We ran r2SCAN with broken-symmetry determinants on 3C-SiC:OV⁰ at ε = (+1.5, −0.5, 0)% and found that its singlet–triplet splitting E(singlet) − E(triplet) is 0.19 eV.
We ran r2SCAN broken-symmetry total energies on the NV defect (q = −1) in (+0.8, +0.8, 0)%-strained diamond with Si in each of three side positions (0.7% of C as C-13, 10% of Si as Si-29) and found that its singlet–triplet splitting E(singlet) − E(triplet) is 0.26 eV.